r2SCAN meta-GGA gives Y3RhAu intermetallic (No. 146) a ρ_calc of 7.64 g/cc, an E_compound − E_competing phases of 43 meV/atom, an E_coh per atom of 4.99 eV per atom and a DOS at E_F of 1.17 per eV per atom.
r²SCAN, for the best-conducting or the mean polarisation gives zirconium titanium nitride (ZrTiN2) (No. 227) a lowest plasmon energy for the electric field along the most conductive direction or averaged over directions of 2.97 eV.
r²SCAN+rVV10 predicts that Pr2Pt8B (P-6m2) (remark: 4f moments left out) has a total magnetic moment per atom of 0.0 Bohr magnetons per atom.
HSE06 hybrid DFT gives barium gold selenide (BaAu2Se2) (No. 141) a calculated smallest direct band-gap energy E_g,dir of 2.32 eV.
r²SCAN+rVV10 gives platinum tin sulfide (PtSnS) (No. 29) a total magnetic moment per atom of 0.0 Bohr magnetons per atom.
DFT (PBE) gives ScRhZn2 intermetallic (No. 225) a total magnetic moment per atom of 0.0 Bohr magnetons per atom.
derived from a calculation of effective masses (r²SCAN on HSE06+D3's structure, without spin-orbit coupling) gives SnS2 (C2/m) a r2SCAN hole effective mass along the lightest in-plane direction of 0.52 mₑ and a ratio of maximum to minimum in-plane hole effective mass calculated with r2SCAN of 27.9.
an optimally tuned hybrid (PBE-based) gives Ba2 Br2 O2 Zn1 (No. 12) a tuned amount of Fock exchange in the short range of 25.4 % and a spread Ω of the Wannier function used in the optimal tuning of 1.65 Å².
GW (G0W0 from r²SCAN) predicts that strontium calcium zirconium oxide (SrCaZr2O6) (No. 26) has a calculated band-gap energy of 6.1 eV.
r2SCAN meta-GGA predicts that hafnium niobium hydride (Hf2Nb3H3) (No. 129) has a current spin polarisation (positive for majority spin) of 0.0 %, an ω_p,min over all directions of 2.12 eV, a maximum plasma frequency over all directions of 6.02 eV, a resistivity × mean free path (ρλ) of 8.7 10⁻¹⁶ Ω m², a ρλ along the best axis of 6.2 10⁻¹⁶ Ω m² and a resistivity × electron MFP, worst axis of 45.7 10⁻¹⁶ Ω m².
r2SCAN meta-GGA predicts that MoMnRuRh (P4mm) has a ρ_calc of 10.41 g/cc, an E_compound − E_competing phases of 84 meV/atom, an E_coh per atom of 5.29 eV per atom and a DOS at E_F of 0.77 per eV per atom.
r2SCAN meta-GGA predicts that strontium magnesium molybdenum oxide (No. 87) has an electron effective mass of 1.30 mₑ.